Calculated properties

Calculations on ordered Al0.6Ga0.4Sb0.4As0.6 (Cm) with DFT-PBEsol yield a formation energy of -0.27 eV atom⁻¹. With DFT-PBEsol, we obtain for ordered Mg0.5Hg0.5S0.25Se0.75 (P3m1) a formation energy of -0.71 eV atom⁻¹.